First-principles data

bare Ge(100), with buckled dimers (p(2×2)), reaction SiH(NMe2)3 → SiH(NMe2)2* + NMe2* (dissociative adsorption), 1.28 nm² cell | RPBE//r2SCAN+rVV10 (remark: r2SCAN+rVV10 missed its lab check on barriers; a higher saddle may lie on the way) | E$_{a}$ (relative to the adsorbed state) 0.71 eV | relative energy of the transition state (zero = separated reactants) 1.29 eV | energy barrier of the reverse step 0.92 eV | max(E$_{j}$ − E$_{i}$) over all states i and later states j of the reaction path 1.29 eV
(0001) surface of β-Si$_{3}$N$_{4}$ terminated by OH (6.0 nm⁻²) and NH (6.0 nm⁻²), etch step (*N)2(*NH)Si(OH) + H2O(g) → (*N)(*NH)Si(OH)2 + *NH (H2O breaking the Si-N back bond (to *N), with a neighbouring group of the surface as the proton's relay), 1.50 nm² supercell | RPBE//r2SCAN+rVV10 (remark: r2SCAN+rVV10 missed its lab check on barriers; the saddle may be that of another motion; the surface is metastable, as it has a lower form) | forward barrier from the adsorbed state 2.11 eV | transition state energy E$_{TS}$ referenced to the free reactants 1.88 eV | E$_{a}$ (reverse) 0.35 eV
(101) surface of α-cristobalite SiO$_{2}$ with 4.9 Q³ silanols per nm², reaction O-W(NtBu)2(NMe2)* + H → O-W(NtBu)2(NMeCH2)* + H2 (hydrogen abstraction by a radical; following O-H* + W(NtBu)2(NMe2)2 → O-W(NtBu)2(NMe2)* + HNMe2; the grafted W is bonded to one O of the surface), 1.63 nm² surface cell | rev-vdW-DF2//r2SCAN+rVV10 (remark: not checked against measurements) | forward barrier from the adsorbed state -0.03 eV | transition state energy E$_{TS}$ referenced to the non-interacting reactants -0.11 eV | activation barrier for the reverse reaction, starting from the adsorbed products 0.70 eV | overall E$_{a}$ (max. rise from any state to a later state, incl. desorption) 0.05 eV